Task: estimate the DFT (r2SCAN) result for an O atom (bonded to 2 Ga and 1 Zn; 2.90 Å from the defect) at interstitial H (charge -1; as H on metal; nearest metals Zn at 1.6 Å, In at 2.0 Å, Ga at 2.9 Å, Ga at 3.1 Å and In at 3.3 Å) in a-InGaZnO4 (low density, 5.24 g/cc) (remark: such values missed their lab check; a learned potential made the glass; usually not the lowest form at this charge).
Answer: quadrupole coupling C_Q of ¹⁷O 6.02 MHz and field-gradient asymmetry η 0.54